Simulation summary

Formula & System & Theory & Remark & Result \\
\hline
amorphous InGaZnO4 & Ga atom (bonded to 4 O; 3.44 Å from the defect) at an O vacancy (charge +2; the missing O was bonded to 1 In, 1 Ga and 2 Zn; nearest metals Zn at 1.9 Å, Ga at 2.4 Å, Zn at 2.5 Å, In at 2.6 Å and Ga at 3.4 Å) & HSE06 on r²SCAN geometries & such values missed their lab check; a learned potential made the glass; includes a lasting rearrangement of the glass & C_Q (e²qQ/h) of ⁷¹Ga 12.2 MHz \\
amorphous 1:1:2 indium-gallium-zinc oxide & Ga atom (bonded to 4 O; 3.08 Å from the defect) at interstitial H (charge -1; as a hydroxyl; nearest metals Ga at 2.4 Å, In at 2.6 Å, Zn at 2.9 Å, Ga at 3.1 Å and Ga at 3.3 Å) & LAK on r²SCAN geometries & such values missed their lab check; a learned potential made the glass; metals trap two of the electrons, and in HSE06 such forms are almost never as stable as charge +1; includes a lasting rearrangement of the glass & C_Q (e²qQ/h) of ⁷¹Ga -11.3 MHz \\
amorphous Ga2O3 (a-Ga2O3) & Ga atom (with a share of the trapped electrons; neighbours O at 1.89, 1.89 and 1.92 Å; nearest metal Ga at 2.44 Å; 2.37 Å from the defect) at interstitial H (charge -1; as a hydroxyl; nearest metals Ga at 2.4 Å, Ga at 2.5 Å, Ga at 2.5 Å, Ga at 2.6 Å and Ga at 2.7 Å) & HSE06 on r²SCAN geometries & such values missed their lab check; a learned potential made the glass; metals trap two of the electrons, and in HSE06 such forms are almost never as stable as charge +1; includes a lasting rearrangement of the glass & C_Q (e²qQ/h) of ⁷¹Ga -33.4 MHz; asymmetry parameter of the nuclear quadrupole interaction 0.30 \\
amorphous Ga-Zn-O with Ga:Zn = 2:1 & Ga atom (bonded to 5 O; to 4 O without the defect; 2.50 Å from the defect) at interstitial H (charge -1; as a hydroxyl; nearest metals Ga at 2.4 Å, Ga at 2.4 Å, Ga at 2.5 Å, Ga at 2.5 Å and Ga at 2.6 Å) & LAK on r²SCAN geometries & such values missed their lab check; a learned potential made the glass; metals trap two of the electrons, and in HSE06 such forms are almost never as stable as charge +1 & C_Q (e²qQ/h) of ⁷¹Ga 19.8 MHz \\
amorphous 1:3:2 indium-gallium-zinc oxide & Ga atom (bonded to 4 O and 1 H; to 5 O without the defect; 1.82 Å from the defect) at an O vacancy holding two H (charge 0; as two H on metals; the missing O was bonded to 1 Ga and 3 Zn; nearest metals Ga at 1.8 Å, Zn at 2.0 Å, Zn at 2.2 Å, Zn at 2.2 Å and Ga at 3.0 Å) & LAK on r²SCAN geometries & such values missed their lab check; a learned potential made the glass & C_Q (e²qQ/h) of ⁷¹Ga 20.5 MHz \\
amorphous 2:1:1 indium-gallium-zinc oxide & Ga atom (bonded to 5 O; 3.91 Å from the defect) at an O vacancy holding one H (charge +1; as H on metal; the missing O was bonded to 4 In; nearest metals In at 2.0 Å, In at 2.3 Å, In at 2.5 Å, In at 2.7 Å and In at 3.6 Å) & r²SCAN & such values missed their lab check; a learned potential made the glass & C_Q (e²qQ/h) of ⁷¹Ga 9.7 MHz; asymmetry parameter of the nuclear quadrupole interaction 0.56 \\
amorphous In-Ga-O with In:Ga = 1:1 & Ga atom (bonded to 5 O; 3.96 Å from the defect) at interstitial H (charge -1; as H on metal; nearest metals Ga at 1.7 Å, In at 2.0 Å, In at 2.7 Å, Ga at 3.0 Å and In at 3.6 Å) & LAK on r²SCAN geometries & such values missed their lab check; a learned potential made the glass; usually not the lowest form at this charge & C_Q (e²qQ/h) of ⁷¹Ga 19.5 MHz \\
amorphous In-Ga-O with In:Ga = 1:5 & Ga atom (bonded to 4 O; 3.77 Å from the defect) at interstitial H (charge -1; as a hydroxyl; nearest metals Ga at 2.4 Å, Ga at 2.7 Å, In at 2.7 Å, Ga at 2.9 Å and Ga at 3.6 Å) & HSE06 on r²SCAN geometries & such values missed their lab check; a learned potential made the glass; metals trap two of the electrons, and in HSE06 such forms are almost never as stable as charge +1; includes a lasting rearrangement of the glass & C_Q (e²qQ/h) of ⁷¹Ga 26.4 MHz \\